CaPtN (P42/mmc) was studied in r2SCAN, where its DOS near EF (about ±0.4 eV) equals 0.288 states/eV per atom. Within HISS, Ga_B in LaRu₂In₂B (P4/mmm) (1 in 4) is found to have a DOS near EF (about ±0.4 eV) of 0.251 states/eV per atom. Co3Ni7 (C2/m) was studied in HSE06 (remark: doubtful: the run may have ended in a false, metastable or unconverged electronic or spin state), where its DOS near EF (about ±0.4 eV) equals 0.303 states/eV per atom, its electron spin polarization in an energy window around EF equals -32.78 % and its highest spin magnetic moment among all atomic sites equals 2.119 Bohr magnetons. Arᵢ⁰ in Au₇Ag₂ (P3̄1m) (27-atom cell) was studied in HSE06 (remark: doubtful), where its DOS near EF (about ±0.4 eV) equals 0.239 states/eV per atom. Within MS-B86bl, Sb_Sn in SnGeSe₃ (P3̄1m) (1 in 6) (remark: doubtful: the cells may differ in a second way, such as a distortion that only some of them made, so their differences needn't come from the stated change) is found to have a DOS near EF (about ±0.4 eV) of 0.290 states/eV per atom. Mo_W (site 2 of 3) in Ta₂NbW₃C₆ (Cm) (1 in 6) was studied in MS-PBEl, where its DOS near EF (about ±0.4 eV) equals 0.503 states/eV per atom. Sc₂Co₃Ga (P6₃/mmc) was studied in PBEsol (remark: doubtful: it relaxed to a cell whose proportions differ from the given one's by over 8%), where its DOS near EF (about ±0.4 eV) equals 1.214 states/eV per atom, its electron spin polarization in an energy window around EF equals -8.43 %, its isotropic shear modulus μ (Hill approximation) equals 61.69 GPa, its Young's modulus E in the Hill approximation equals 162.8 GPa, its single-crystal elastic constant C11 equals 267.6 GPa and its single-crystal elastic constant C12 equals 96.51 GPa. Within HISS, In_Sn (site 6 of 6) in Sn₆CGe₅ (P1) (1 in 12) is found to have a DOS near EF (about ±0.4 eV) of 0.118 states/eV per atom. V_Ti⁰ (4-fold site) in Ti₈CN₄ (R3̄m) (26-atom cell) was studied in r2SCAN-L, where its DOS near EF (about ±0.4 eV) equals 0.523 states/eV per atom. Within r2SCAN, Zr₄In₂N (I4₁/amd) is found to have a DOS near EF (about ±0.4 eV) of 0.568 states/eV per atom. Hf2ZrNi4Si4 (C2/m) was studied in r2SCAN, where its DOS near EF (about ±0.4 eV) equals 0.345 states/eV per atom. Ti2Al (P-62m) was studied in SG4, where its DOS near EF (about ±0.4 eV) equals 0.866 states/eV per atom. ZrNiCu₄ (F4̄3m) was studied in r2SCAN, where its DOS near EF (about ±0.4 eV) equals 0.477 states/eV per atom. Sr4MgZn3 (I4/mmm) was studied in HSE06, where its DOS near EF (about ±0.4 eV) equals 0.629 states/eV per atom. O_N (site 7 of 7) in Hf₄Ti₃N₇ (R3m) (14.3% O) was studied in HSE06, where its DOS near EF (about ±0.4 eV) equals 0.315 states/eV per atom. Within optB86b-vdW, In5Ga2As2Sb5 (R3m) is found to have a DOS near EF (about ±0.4 eV) of 0.071 states/eV per atom.